Q: What does r²SCAN give for Sn substituting for Li in Li2O (space group Fm-3m) (3.12% Sn)?
A: The total magnetization of the cell is 1 μ_B and the largest single-site spin moment (m_max) is 0.124 μ_B.

Q: What does LDA give for neutral V_Ca in double perovskite CaHe2ZrF6 (cell size N_atoms = 40)?
A: The total magnetization of the cell is 2 μ_B.

Task: estimate the r2SCAN+D3(BJ)-ATM result for neutral Ta_i in tetragonal N2 Na1 Ta1 (space group I-42d) (cell size N_atoms = 32).
Answer: total magnetization of the cell 0.993 μ_B and largest single-site spin moment (m_max) 0.104 μ_B

Task: estimate the HLE16 result for neutral Cu_i in triclinic Ba1 Cr1 F8 Sr2 (space group P-1) (cell size N_atoms = 36) (remark: doubtful: the moment doesn't fit the electron count, so bands are partly filled on this k-mesh).
Answer: total magnetization of the cell 12.4 μ_B and largest single-site spin moment (m_max) 4.005 μ_B

Task: estimate the v2-sregTM result for Se_Cl (4-fold site) in orthorhombic Cl2 H2 Mg1 O1 (space group Pnma) (with 6.25% selenium).
Answer: total magnetization of the cell 1.025 μ_B and largest single-site spin moment (m_max) 0.517 μ_B

Task: estimate the r2SCAN+D4 result for Sb substituting for Te in Sr2OTe (space group Cmcm) (1 in 8).
Answer: total magnetization of the cell 1 μ_B and largest single-site spin moment (m_max) 0.535 μ_B

Task: estimate the TASK result for neutral F_i in orthorhombic Bi1 La1 O6 Sc2 (space group Pmm2) (cell size N_atoms = 30).
Answer: total magnetization of the cell 1 μ_B and largest single-site spin moment (m_max) 0.174 μ_B

Q: What does r2SCAN+D3(BJ) give for As_Li in lithium niobite (LiNbO2) (sublattice concentration 1/8)?
A: The total magnetization of the cell is 2 μ_B and the largest single-site spin moment (m_max) is 0.778 μ_B.

Q: What does HSE06 give for Se_Cl (site 2 of 3) in rhombohedral Cl3 Tc1 (space group R-3m) (sublattice concentration 1/18)?
A: The total magnetization of the cell is 1 μ_B and the largest single-site spin moment (m_max) is 1.543 μ_B.

Q: What does mBEEF give for Na substituting for Zr in ZrGeO4 (space group C2/c) (1 in 4)?
A: The total magnetization of the cell is 3 μ_B and the largest single-site spin moment (m_max) is 0.592 μ_B.

Task: estimate the PBEsol result for N substituting for S in KGdS2 (space group R-3m) (7.14% N).
Answer: total magnetization of the cell 48 μ_B and largest single-site spin moment (m_max) 6.920 μ_B

Q: What does LDA give for neutral V_H in monoclinic HgC4N2H4Br2 (space group C2/m) (cell size N_atoms = 26)?
A: The total magnetization of the cell is 1 μ_B and the largest single-site spin moment (m_max) is 0.736 μ_B.

Task: estimate the LDA result for Rh_Ga in rhombohedral Ga1 In1 O4 Zn1 (space group R3m) (sublattice concentration 1/4).
Answer: total magnetization of the cell 2 μ_B and largest single-site spin moment (m_max) 1.339 μ_B

Q: What does r²SCAN give for Ge_P (site 1 of 3) in rhombohedral Al1 As2 B4 P3 (space group R3m) (sublattice concentration 1/12) (remark: doubtful)?
A: The total magnetization of the cell is 0.317 μ_B and the largest single-site spin moment (m_max) is 0.019 μ_B.

Q: What does HISS give for Cu_Ni (site 2 of 2) in tetragonal La4 Ni3 O8 (space group I4/mmm) (sublattice concentration 1/6)?
A: The total magnetization of the cell is 3 μ_B and the largest single-site spin moment (m_max) is 0.864 μ_B.

Q: What does LAK give for Cl_S (site 1 of 3) in monoclinic Ba1 Ca1 Ge1 S4 (space group P2_1/m) (sublattice concentration 1/16)?
A: The total magnetization of the cell is 1 μ_B and the largest single-site spin moment (m_max) is 0.305 μ_B.

Task: estimate the LDA result for Si-site vanadium in thortveitite (Sc2Si2O7) (sublattice concentration 1/8).
Answer: total magnetization of the cell 1 μ_B and largest single-site spin moment (m_max) 0.848 μ_B

Task: estimate the r²SCAN result for Mg_Na in monoclinic NaOH (space group P2_1/m) (sublattice concentration 1/8) (remark: doubtful).
Answer: total magnetization of the cell 0.125 μ_B and largest single-site spin moment (m_max) 0.003 μ_B

Task: estimate the WC result for Pt_Zn in chalcopyrite ZnSiP2 (with 25% platinum) (remark: doubtful).
Answer: total magnetization of the cell 0.270 μ_B and largest single-site spin moment (m_max) 0.071 μ_B

Task: estimate the PBEsol result for a neutral Sr interstitial in SrRuCoO6 (space group P312) (27-atom cell).
Answer: total magnetization of the cell 3 μ_B and largest single-site spin moment (m_max) 0.996 μ_B

Q: What does LDA give for neutral v_V (6-fold site) in orthorhombic Ni4 Si4 V3 (space group Immm) (cell size N_atoms = 33) (remark: doubtful)?
A: The total magnetization of the cell is 0.000 μ_B.

Q: What does r2SCAN+rVV10 give for Bi_S (site 4 of 4) in hexagonal S8 Ta2 V1 W1 (space group P-6m2) (sublattice concentration 1/24) (remark: doubtful)?
A: The total magnetization of the cell is 4.398 μ_B.

Task: estimate the r2SCAN+rVV10 result for Pd_Ge in L12 Fe3Ge (sublattice concentration 1/8) (remark: doubtful: the k-mesh, or the interpolation on it, may be too coarse).
Answer: total magnetization of the cell 60.44 μ_B

Task: estimate the PBEsol result for N_S (site 1 of 3) in trigonal Pb5 S3 Se3 Sn1 (space group P3m1) (sublattice concentration 1/9) (remark: doubtful).
Answer: total magnetization of the cell 0.253 μ_B and largest single-site spin moment (m_max) 0.027 μ_B